Calculated properties

According to HSE06, a B_In center in bixbyite diindium trioxide (C2-symmetric In site, neutral, B relaxed off the site, like an interstitial beside a vacancy) has a boron–oxygen separation for the 5th closest O in the combined coordination environment of B and its unrelaxed site of 3.11 Å, a stretching constant k(B–O) for the 5th nearest O among atoms neighboring B or its starting site of -0.7 eV/Å², a boron–oxygen separation for the 6th closest O in the combined coordination environment of B and its unrelaxed site of 3.43 Å and a stretching constant k(B–O) for the 6th nearest O among atoms neighboring B or its starting site of -0.6 eV/Å².

According to r2SCAN+rVV10, the polar Pca2₁ phase of HfO2 with 6.25 cat.% Si (clamped to the polar phase's (001) plane at -3% biaxial strain, in its own lowest orientation, one quasi-random Hf30Si2O64 cell) (remark: not checked against measurements) has a short lattice constant of the pseudocubic cell of 4.838 Å, a middle pseudocubic lattice parameter of 5.112 Å and a max(a_pc, b_pc, c_pc) of 5.280 Å.

According to transition-state theory on HSE06-D3(BJ)//r2SCAN+rVV10, the reaction Mo(cht)(CO)3 → Mo(cht)(CO)2* + CO (Mo(cht)(CO)3 = tricarbonyl(cycloheptatriene)molybdenum) on non-crystalline Si3N4 with 4.3 surface NH2 and 4.3 surface NH per square nanometer (1.16 nm² cell, gas at 10 Pa) (remark: r2SCAN+rVV10 missed its lab check on sticking probabilities; its edge-sharing tetrahedra may be unusually reactive; one patch of a glass that a learned potential made; the slab has a lower form) has an activation energy for reaction out of the adsorbed state from the Arrhenius equation at 250 °C of 1.50 eV, a log k (base 10, k in s⁻¹) for the surface reaction from the adsorbed state at 250 °C of -2.3, a log10 of the rate constant of the reverse reaction in s⁻¹ at 250 °C of 4.1 and a log10 of the fraction of impinging molecules that react at 250 °C of -11.2.

At the detailed balance with unit sticking on r2SCAN+rVV10//rev-vdW-DF2 level, NH3/CoSi2(111) (Si-terminated) (remark: the same calculation in rev-vdW-DF2 missed its lab check on binding energies) shows a log10 of the desorption rate constant in s⁻¹ at 200 °C of 5.0, a log10 of the desorption rate constant in s⁻¹ at 300 °C of 6.8 and a log10 of the desorption rate constant in s⁻¹ at 400 °C of 8.0.

According to HSE06, an O vacancy near the interface of amorphous Al2O3 on amorphous InGaZn4O7 (0.2 Å into the amorphous Al2O3 from interface 1) (remark: one site in one model; one charge is only metastable; a nearby site is lower; a lower state of another sort isn't counted; a lower structure may be missing; this method missed its lab check) has an E_t − E_v (+2/+1), a-InGaZn4O7 of 2.90 eV and an E_t − E_v (+2/0), a-InGaZn4O7 of 2.55 eV.

At the harmonic transition-state theory on r2SCAN+rVV10//rev-vdW-DF2 level, Ir(CO)2* → Ir(CO)* + CO* on Si-terminated IrSi(011) (b < a < c) (remark: the same calculation in rev-vdW-DF2 missed its lab check on barriers; the barrier may be too low, as DFT didn't follow the whole path) shows a 200 °C forward rate constant, log10(k/s⁻¹) of -2.9, a 300 °C forward rate constant, log10(k/s⁻¹) of -0.3, a 400 °C forward rate constant, log10(k/s⁻¹) of 1.6 and a 300 °C reverse rate constant per site at unit coverages, log10(k/s⁻¹) of 5.6.

According to r2SCAN, Mn on B's site in BN (F-43m) (in its lowest form at each charge) (remark: the spin is unsure; not checked against measurements) has a lowest principal elastic dipole moment at charge 0 (positive sign: defect expands the lattice) of 18.8 eV, a second-largest principal component of the elastic dipole tensor for charge state 0 (positive if the defect expands the lattice) of 28.2 eV and a highest principal component of the elastic dipole tensor, P_max (charge state 0, positive for expansion of the host) of 28.2 eV.

According to PBEsol, o-Hf0.25Zr0.75O2 (Pca2₁, polar) with 4.69% of O sites vacant and uncompensated (stress-free, one quasi-random Zr24Hf8O61 cell, uniform polarization reversal with the polar and spacer layers swapping roles) (remark: not checked against measurements; an electronic state is unsure) has a relative energy of the reversed state (initial state = 0, dopants not redistributed) of 21.2 meV per formula unit.

According to r2SCAN+rVV10, a freestanding ZrO2 membrane with (010) faces and 6 cation layers, derived from the monoclinic P21/c polymorph (with 1 × (O replaced by 2 Cl) on each face per 27 Å² cell) (remark: not checked against measurements; the k-mesh can miss a band edge) has a depth of the bulk conduction band minimum below the mean vacuum level of the two faces of 4.43 eV.

According to r2SCAN+rVV10 on rescaled rev-vdW-DF2 geometries, a single Mo-for-W substitution 3.1 Å under the terminating Si plane of tetragonal WSi2(112) (remark: the same calculation in rev-vdW-DF2 missed its lab check on pure metals) has a substitution energy E_sub (Mo on the W site, elemental solid reference states) of -0.54 eV and an energy of the impurity at this site relative to the same kind of site 5.1 Å deep (negative means more stable here) of -0.01 eV.

According to PBEsol on rescaled r2SCAN geometries, a free-standing [100] NW (diameter 2.35 nm) of Al (aluminium) (Fm-3m) (109 atoms per repeat, 300 K, current along the wire) (remark: not checked against measurements; the k-mesh may miscount a channel) has a conductance in the ballistic limit of 63.2 G₀, a ballistic conductance per unit area of 1.11 ×10¹⁵ S/m², a ballistic conductance per area normalized to the bulk value of 0.720 and a CRTA conductivity divided by the bulk value at identical τ of 0.548.

At the r2SCAN on r2SCAN+rVV10 geometries level, a surface Co atom (bonded to 9 Co, and to O of the adsorbate; 0.2 Å above the adsorbate-free surface's top heavy atom) beside intact adsorbed MeOH on clean Co(0001) surface (coverage 1.19 per nm²) shows a ground-state Bader charge of Co of 0.16 e, a Bader charge on core-ionised Co, counting the hole's positive charge of 0.05 e, a ground-state spin moment on the cobalt atom of 1.88 μB and a μ_spin(Co) with the core hole of 0.58 μB.

According to transition-state theory with Eckart tunneling on r2SCAN-D4//ωB97X-D3(BJ), the gas-phase ligand-exchange reaction PtCl2(CO)2 + AlI3 → PtClI(CO)2 + AlClI2 (remark: not checked against measurements; overstated, as the saddle lies below the reactants) has a log10(k_∞/cm³ molecule⁻¹ s⁻¹) at 100 °C of -9.8, a log10(k_∞/cm³ molecule⁻¹ s⁻¹) at 200 °C of -10.1, a log10(k_∞/cm³ molecule⁻¹ s⁻¹) at 300 °C of -10.9 and a log10(k_∞/cm³ molecule⁻¹ s⁻¹) at 400 °C of -11.6.

According to PBE0-D3(BJ)/SMD//B3LYP-D4 with no outer waters, the aqueous equilibrium [Ni(H2O)6]²⁺ + C10H12N2O8⁴⁻ ⇌ [Ni(C10H12N2O8)(H2O)]²⁻ + 5 H2O (ligand, in any protonation state: ethylenediaminetetraacetate) (remark: the same calculation in ωB97M-V/SMD missed its lab check; the method's mean absolute error on like measurements is 8.8 log units; a species may have a lower form) has a log10 of the stability constant at 25 °C of 46.2.

At the r2SCAN-D4//ωB97X-D3(BJ) level, the gas-phase dissociative electron attachment e⁻ + NiF(dmap) → Ni(dmap)⁻ + F (dmap: 1-dimethylamino-2-propoxo) (remark: not checked against measurements; a ground state's spin is unsure) shows a 0 K thermochemical threshold energy of 5.02 eV.

According to HSE06 on r2SCAN+rVV10 geometries, tetragonal (P42/nmc) ZrO2 with Y on 12.5% of the cation sites and Nb on 12.5% of the cation sites (stress-free, one quasi-random Zr24Y4Nb4O64 cell) (remark: not checked against measurements) has a calculated E_gap (counting any defect levels) of 4.8 eV.